First-principles data

At the r²SCAN level, CaRhIn4 in Pmma shows a phonon-limited resistivity at 300 K along the best direction of 12.39 μΩ cm.

According to GGA-PBEsol, the Fe-Ni compound FeNi5 in Cmmm, #65 has a phonon-limited resistivity at 300 K along the best direction of 1.93 μΩ cm, a mean spin polarisation of a current that phonons alone scatter of 89 %, a size of the mean spin polarisation of a current that phonons alone scatter of 89 % and a largest spin polarisation along any direction of a current that phonons alone scatter of 92 %.

According to r²SCAN, CoNi2Ga2Ge (cobalt nickel gallium germanide) in Cmmm, #65 has a phonon-limited resistivity at 300 K along the best direction of 3.59 μΩ cm.

At the r²SCAN level, Mg2N (magnesium nitride) in R-3m, #166 (spin-orbit: if heavy) shows a phonon-limited resistivity at 300 K along the best direction of 21.86 μΩ cm, a ratio of the highest to the lowest resistivity by direction of 1.38, a phonon-limited resistivity at 77 K by Ziman's formula in r2SCAN, with any correction for spin-orbit coupling of 2.60 μΩ cm, a rise of the phonon-limited resistivity with temperature at 300 K in r2SCAN, with any correction for spin-orbit coupling of 0.404 % per K, a Drude lifetime of the electrons at 300 K in r2SCAN, with any correction for spin-orbit coupling of 11.1 fs and a plasma energy in r2SCAN, with any correction for spin-orbit coupling of 4.29 eV.

At the r²SCAN level, the Zr-Zn-Ga-Al compound ZrZnGa4Al10 in P4/mmm, #123 shows a phonon-limited resistivity at 300 K along the best direction of 7.96 μΩ cm, a ratio of the highest to the lowest resistivity by direction of 2.65, a phonon-limited resistivity at 77 K by Ziman's formula in r2SCAN of 1.41 μΩ cm, a rise of the phonon-limited resistivity with temperature at 300 K in r2SCAN of 0.374 % per K, a Drude lifetime of the electrons at 300 K in r2SCAN of 9.8 fs and a plasma energy in r2SCAN of 7.06 eV.

At the r²SCAN level, SrC3Br in P-3m1, #164 (spin-orbit: if heavy) shows a phonon-limited resistivity at 300 K along the best direction of 8.94 μΩ cm, a ratio of the highest to the lowest resistivity by direction of 537.67, a phonon-limited resistivity at 77 K by Ziman's formula in r2SCAN, with any correction for spin-orbit coupling of 2.29 μΩ cm, a rise of the phonon-limited resistivity with temperature at 300 K in r2SCAN, with any correction for spin-orbit coupling of 0.478 % per K, a Drude lifetime of the electrons at 300 K in r2SCAN, with any correction for spin-orbit coupling of 29.5 fs and a plasma energy in r2SCAN, with any correction for spin-orbit coupling of 3.52 eV.

According to GGA-PBEsol, the Ti-Re-Os compound Ti5ReOs4 in R-3m, #166 has a phonon-limited resistivity at 300 K along the best direction of 4.81 μΩ cm, a ratio of the highest to the lowest resistivity by direction of 1.07, a phonon-limited resistivity at 77 K by Ziman's formula of 0.58 μΩ cm, a rise of the phonon-limited resistivity with temperature at 300 K of 0.384 % per K, a Drude lifetime of the electrons at 300 K of 35.1 fs and a plasma energy in PBEsol of 5.32 eV.

According to r²SCAN, the La-Ni-Ga compound LaNiGa2 in Cmcm, #63 has a phonon-limited resistivity at 300 K along the best direction of 21.81 μΩ cm.